When the reaction O-SiH(NMe2)2* + H2O → O-SiH(NMe2)(OH)* + HNMe2 (co-reactant's ligand exchange; following O-H* + SiH(NMe2)3 → O-SiH(NMe2)2* + HNMe2; the grafted Si is bonded to one O of the surface) on silanol-terminated SiO2(101) in the α-cristobalite structure, αOH = 4.9 OH/nm² (single silanols only) (surface cell area 1.63 nm²) is calculated with r²SCAN+rVV10 (remark: not checked against measurements), the adsorption energy before reaction, E(adsorbed) − E(separated) is -0.80 eV and the reaction energy at the most stable site found, from separated reactants to separated products is -0.52 eV. We ran ωB97M-V//r²SCAN+rVV10 on the etch step (*Ge)(*Si)(*SiH)SiH + HCl(g) → (*Ge)(*Si)SiHCl + *SiH2 (HCl breaking the Si-Si dimer bond; Ge in place of one of the site's Si neighbours) on Si(100)-(2×1), with one H on each dimer atom (1.18 nm² cell) (remark: not checked against measurements) and found that its E_ads of the reactant prior to reaction (more negative = stronger binding) is -0.15 eV and its reaction energy ΔEr from the isolated reactants to the product is -1.04 eV.